Q: What does r2SCAN-D4//ωB97X-D3(BJ) give for the gas-phase ion-pair formation e⁻ + Al(vinyl)3 → Al(vinyl)2⁺ + C2H3⁻ + e⁻ (remark: not checked against measurements)?
A: The thermochemical threshold Eth(0 K) is 9.56 eV.

Q: What does DD-PBE0 give for O vacancy in amorphous In–Ga–Zn–O with a cation ratio In:Ga:Zn of 2:1:1 (171-atom sample no. 2) (remark: a learned potential made the glass; not checked against measurements; corrected for the glass's own relaxation)?
A: The long-range diffusion barrier relative to the most stable site, q = +2 is 1.07 eV.

Q: What does PBEsol ΔSCF on r2SCAN geometries give for the nitrogen–hydrogen complex (N_O–H_i) in B4 zinc oxide (charge 0, atom: N with 1 H at 1.03 Å and 4 Zn at 2.02 to 2.03 Å, part of the defect) (remark: such values missed their lab check)?
A: The ΔEB(N 1s) relative to N_O (q = -1) is 1.83 eV.

Q: What does PBEsol with a finer k-mesh on r2SCAN+rVV10 geometries give for a polar tetragonal (P4mm) PbTiO3(001) slab between the (001) faces of two short-circuited vanadium electrodes (16 cation planes thick, ending in TiO2 below and PbO above, bcc V strained to fit the film, abrupt single-domain model) (remark: not checked against measurements; the electrode is strained by up to 7.9%)?
A: The Eup − E_down per unit area is 0.05 J/m2.

Q: What does r2SCAN meta-GGA give for an O atom (bonded to 4 In; 2.75 Å from the defect) at interstitial H (charge +1; as a hydroxyl; nearest metals Ga at 2.4 Å, In at 2.6 Å, In at 2.9 Å, In at 3.1 Å and In at 3.3 Å) in amorphous In-Ga-Zn-O (In:Ga:Zn = 10:1:1) (remark: not checked against measurements; a learned potential made the glass; includes a lasting rearrangement of the glass; without the cell's charged background, about 0.2 eV higher per unit of positive charge; with the core hole its sign may differ)?
A: The initial-state contribution to the O 1s binding energy shift from the average over O atoms in the defect-free film is 0.60 eV and the O 1s BE shift (initial state only, same atom, defective minus pristine) is 0.10 eV.

Q: What does DD-RSH-CAM give for a copper dopant on a gallium site (CuGa) in cubic gallium arsenide (remark: spin-orbit coupling matters here, and is left out; may be too deep; less sure for a partly filled d or f shell; this method missed its lab check)?
A: The ε(0/-) − Ev is 0.24 eV, the Ec − ε(0/-) is 1.33 eV, the ε(-/2-) − Ev is 0.66 eV and the Ec − ε(-/2-) is 0.91 eV.
In the lab, GaAs (F-43m) shows a defect level above the valence band of 0.15 eV (for Cu, first acceptor level), a defect level above the valence band of 0.156 eV (for Cu, acceptor, Cu on Ga site, charge transition -/2- tentatively assigned) and a defect level above the valence band of 0.15 eV (for Cu, double acceptor, first ionization). In the lab, GaAs (zincblende, F-43m) shows a defect level above the valence band of 0.19 eV (for Cu, acceptor).

Q: What does r2SCAN+rVV10 give for one NH3 molecule in fluorinated silica glass (SiOF) at 7 at.% F (simulated as Si36F8O68) (at one cell's bottleneck, in a ring of 8 Si and 8 O atoms, centred 2.28 Å from the nearest atom of the undisturbed glass, closest contact H to O 2.07 Å, at the transition state) (remark: the glass is a bond-switching model)?
A: The 7th highest harmonic frequency from the guest-only partial Hessian is 390 cm-1, the 8th highest harmonic frequency from the guest-only partial Hessian is 340 cm-1, the 9th highest harmonic frequency from the guest-only partial Hessian is 300 cm-1, the 10th highest harmonic frequency from the guest-only partial Hessian is 200 cm-1 and the 11th highest harmonic frequency from the guest-only partial Hessian is 150 cm-1.

Task: estimate the ωB97X-D3(BJ) result for gaseous SiF(OMe) (name: fluoro(methoxo)silicon).
Answer: R_Si–F 1.627 angstrom, R_Si–O 1.629 angstrom and θ_F-Si-O 102 degrees

Task: estimate the r2SCAN ΔSCF on r2SCAN+rVV10 geometries result for a Cl atom (bonded to Si, and to Ni of the surface) of intact adsorbed SiH3Cl on clean (010) face of orthorhombic NiSi (Pnma, shortest axis b) (coverage 0.89 per nm²) (remark: its lab check passed, but had no case like this; the thin slab distorts; the surface is metastable, as it has a lower form; partly dissociated, with a bond stretched by over 18%; at best metastable, as a reacted form is lower).
Answer: Cl 2p3/2 binding energy (referenced to the Fermi level, calibrated to one measured line) 198.09 eV

Q: What does GGA-PBEsol give for B1-phase Ga0.75Sc0.25N with La occupying 2.08% of cation sites (stress-free, one quasi-random Ga35Sc12LaN48 cell) (remark: the same calculation in r2SCAN+rVV10 missed its lab check)?
A: The relative energy with respect to the wurtzite phase is 453.8 meV per formula unit.

Q: What does r2SCAN+rVV10 give for CO adsorbed on the clean RuAl(110) surface (coverage 1.00 per nm², intact)?
A: The surface deformation energy is 0.08 eV, the adsorbate deformation energy is 0.04 eV, the interaction energy of adsorbate and substrate frozen in their adsorbed geometries is -2.53 eV, the nonlocal dispersion contribution to the adsorption energy is -0.13 eV, the change in zero-point vibrational energy on adsorption is 0.07 eV and the highest adsorbate harmonic frequency is 2004 cm-1.

Q: What does LDA on r2SCAN+rVV10 geometries give for the 180° DW on (010) in o-ZrO2 (Pca21) (with the tetragonal pattern kept and the polar layers shifted by half a cell, at +1% biaxial strain across the polar axis) (remark: not checked against measurements)?
A: The domain wall energy is 279.7 mJ/m² and the domain-wall migration barrier for a one-step shift of the whole wall, with O staying in its cation tetrahedron is 59.8 mJ/m².

Q: What does r2SCAN meta-GGA give for the tungsten–vacancy complex (WHf–VO) in monoclinic hafnia (in its lowest form at each charge) (remark: the supercell may bias an open shell's anisotropy; not checked against measurements)?
A: The lowest of the three principal elastic dipole components, charge +1, Fermi level pinned to the VBM (positive = lattice dilation) is -9.0 eV, the intermediate principal component of the defect elastic dipole in charge state +1, Fermi energy at the valence-band maximum, positive for a defect that expands the host is -8.1 eV and the largest eigenvalue of the defect force-dipole tensor at charge +1, with the Fermi level at the valence band edge (positive when the defect expands the lattice) is -3.2 eV.

Task: estimate the r2SCAN meta-GGA result for missing O atom near the interface of amorphous SiO2 with amorphous InGaZnO4 (5.9 Å into the amorphous SiO2 from interface 2, total charge 0, reaction: Si-Si + a free H atom → Si• + H-Si, or a bridge of H) (remark: one path at one site in one model; the start is hardly a minimum; not checked against measurements).
Answer: energy of the initial state relative to the neutral site alone and a free H atom -0.08 eV

Q: What does HSE06 on r2SCAN+rVV10 geometries give for Al–Y co-doped polar o-phase ZrO2 (Pca2_1) with Al on 6.25% and Y on 6.25% of cation sites, compensated by vacancies on 3.12% of O sites (stress-free, one quasi-random Zr28Al2Y2O62 cell) (remark: not checked against measurements; a more distorted form of the stress-free polar phase is lower)?
A: The calculated band gap (counting any defect levels) is 4.9 eV.

Q: What does optB88-vdW//r2SCAN+rVV10 give for (1-ethyl-1,4-cyclohexadiene)(ethylbenzene)ruthenium adsorbed on a full inhibitor layer of acetic acid (bound by AcOH → C2H3O2* + ½ H2; 7.6 per nm²) on Ru(0001) (clean surface) (1.57 nm² cell) (remark: not checked against measurements)?
A: The energy of molecular adsorption, with negative values meaning bound is -0.68 eV.